Calculated properties

[PBEsol on HSE06 geometries] GaN, P_N-H_i complex, charge 0, spin 1/2, about Cs symmetry, nucleus: Ga with 4 N at 1.91 to 1.96 Å, 4.21 Å from the atom with the most spin, mean of 2 alike (remark: this charge is never the stable one; the isotropic part lacks core polarization): isotropic hyperfine parameter a(⁶⁹Ga) = 45.6 MHz, b(⁶⁹Ga) (axial hf term, A∥ = a + 2b) = 2.36 MHz